DFT results

Compound	Space group	Case	experiment	Functional	Remark	Result
Ti2TaW5	C2/m	+4.5% biaxial strain in the (001) plane, other dimensions held	-	AM05	-	density of electronic states g(E) within roughly 0.2 eV on either side of the Fermi level 0.966 states/eV per atom
PbSi7C8	F-43m	-	-	GFN1-xTB (tight binding)	-	volume per atom 11.9 A^3/atom
Cu2CdGeS2Se2	Fmm2	-	-	r²SCAN+rVV10	-	computed band-gap energy 0.46 eV
Cd3Zn2Al	Cmmm	-	-	PBEsol+D3(BJ)	doubtful: it includes the strain energy of another functional's geometry	formation enthalpy 0.17 eV/atom
BSi2As	I-42d	-0.5% biaxial strain in the (100) plane	-	WC	-	computed band-gap energy 0.00 eV
CdTi2Mo	P4/mmm	using the MgTi2Mo cell parameters	-	WC	-	density of electronic states g(E) within roughly 0.2 eV on either side of the Fermi level 0.967 states/eV per atom; Fermi velocity averaged over the Fermi surface 2.973 10⁵ m/s
RhIrAl2	Fm-3m	-	-	PBEsol+DMFT	-	largest paramagnetic-state d-shell local moment at long times 0.058 μ_B; largest unscreened (instantaneous) d-shell local moment 1.129 μ_B; ratio of the quasiparticle effective mass to the band mass 1.058
Ni2CuAl	P4/mmm	-	-	DFT (r2SCAN)	-	volume per atom 11.2 A^3/atom
Fe4RuIrAl6	I4/mmm	-	-	hybrid DFT (HSE06)	-	computed band-gap energy 0.00 eV
MoVS3Te	P3m1	-	-	r²SCAN+D3(BJ)	-	volume per atom 19.4 A^3/atom
MgZrNi2	Fm-3m	-	-	SCAN	-	density of electronic states g(E) within roughly 0.2 eV on either side of the Fermi level 0.666 states/eV per atom; Fermi velocity averaged over the Fermi surface 5.002 10⁵ m/s
NbRu3Si4	R3	-	-	DFT (r2SCAN)	-	volume per atom 13.7 A^3/atom
La3Bi6SbAs2	C2/m	-1% biaxial strain in the (010) plane	-	DFT-LDA	-	density of electronic states g(E) within roughly 0.4 eV on either side of the Fermi level 0.544 states/eV per atom
gamma′-GaSe	-	-	GaSe (phase not stated): formation enthalpy = -158.99 kJ/mol (298 K)	HSE06+D3(BJ)	doubtful: it includes the strain energy of another functional's geometry	formation enthalpy -0.66 eV/atom
Ga3Al2N4Sb	R3m	-	-	HISS	doubtful	density of electronic states g(E) within roughly 0.2 eV on either side of the Fermi level 0.079 states/eV per atom
Mg3La3Cu2AuZn3	Imm2	-	-	DFT (PBEsol)	-	volume per atom 20.8 A^3/atom